Calculated properties

| Crystal | Case | Theory | Remark | Base-10 logarithm of the uptake rate on W(110) relative to Si3N4 at 150 °C | Base-10 logarithm of the uptake rate on W(110) relative to Si3N4 at 250 °C |
|---|---|---|---|---|---|
| bare W(110) versus amorphous Si3N4 with 4.3 NH2 and 4.3 NH per nm² | initial uptake of HfCl4 after the inhibitor isopropanol (100 Pa; a full layer wherever it stays), precursor partial pressure 10 Pa | transition-state theory on rev-vdW-DF2//r2SCAN+rVV10 (no better than guessing on published processes) | this method missed its lab check on sticking probabilities; first steps on ideal surfaces, not a film's selectivity; one patch of a glass that a learned potential made; the slab has a lower form; this approach missed its lab check on selectivity; uptake on Si3N4 is rough; uptake on W(110) is rough | -14.6 | -12.7 |